First-principles data

At the DFT-r2SCAN level, N on Si's site with added H near the interface of nitrided SiO2 on Si(001) (4.2 Å deep in Si, measured from interface 1) (remark: one site in one model; not checked against measurements) shows a binding energy (positive if bound) relative to a free H atom (charge 0 before and after) of 3.19 eV, a binding energy (positive if bound) relative to a free H atom (Fermi level at the VBM of Si) of 3.19 eV, a binding energy (positive if bound) relative to a free H atom (Fermi level at mid-gap of Si) of 3.19 eV and a binding energy (positive if bound) relative to a free H atom (Fermi level at the CBM of Si) of 3.12 eV.